Computed values

copper cadmium tin sulphide (Cu₂CdSnS₄) (space group #42) by HSE06 → harmonic mean of the directional hole effective masses 0.381 m₀
RbAgHgTe₂ (space group #12) by r2SCAN → harmonic mean of the directional hole effective masses 0.227 m₀
cadmium diiodide (CdI₂) (space group #166), 2D slab, 2 layers by rVV10 → harmonic mean of the directional hole effective masses 0.635 m₀
NaHClBr (space group Cm) by TASK → harmonic mean of the directional hole effective masses 2.232 m₀
In2Ga4Te3SSe2 (space group Cm) by optB88-vdW → harmonic mean of the directional hole effective masses 0.804 m₀
BaSiTe₃ (space group #2) by SCAN+rVV10 (remark: doubtful) → harmonic mean of the directional hole effective masses 1.035 m₀
bismuth diselenide (BiSe₂) (space group #12) by rev-vdW-DF2 → harmonic mean of the directional hole effective masses 0.219 m₀
CsRbNaAs (space group #186) by PBEsol (remark: doubtful: the gap is so narrow that the bands may be inverted) → harmonic mean of the directional hole effective masses 2.825 m₀
NaCu₃ZrTe₂S₂ (space group #35) by LMBJ → harmonic mean of the directional hole effective masses 0.699 m₀
CuAgAl₂S₂Te₂ (space group #1) by r2SCAN → harmonic mean of the directional hole effective masses 0.450 m₀, Hill-averaged shear modulus GH 25.22 GPa, E_VRH 66.66 GPa, mixing energy relative to CuAlSTe and AgAlSTe in the Cc structure 9.529 meV/atom, ν_VRH 0.322, isotropic aggregate VP 4.506 km/s
ordered ZnSn₀.₅Ge₀.₅As₂ (space group #82) by HSEsol → harmonic mean of the directional hole effective masses 0.118 m₀, mixing energy relative to ZnSnAs₂ and ZnGeAs₂ in the I4̄2d structure 5.547 meV/atom
ordered In₀.₄Ga₀.₆P₀.₈As₀.₂ (space group #44) by r2SCAN → harmonic mean of the directional hole effective masses 0.195 m₀
SrInBF6 (space group P1) by vdW-DF (remark: doubtful) → harmonic mean of the directional hole effective masses 3.048 m₀
ordered Cs₃PSe₂.₅S₀.₅ (space group #8) by SCAN+rVV10 (remark: doubtful) → harmonic mean of the directional hole effective masses 2.229 m₀
Sr₆Co₂C₆P₅N (space group #6) by r2SCAN+rVV10 (remark: doubtful) → harmonic mean of the directional hole effective masses 1.230 m₀
Sr4SeSI4 (space group C2/m) by rev-vdW-DF2 → harmonic mean of the directional hole effective masses 0.674 m₀, Hill-averaged shear modulus GH 9.99 GPa, E_VRH 25.41 GPa, highest phonon frequency at q = 0 for the cell used in the calculation 197.8 cm-1, mixing energy relative to Sr₂SI₂ and Sr₂SeI₂ in the P3̄m1 structure 2.103 meV/atom, ν_VRH 0.272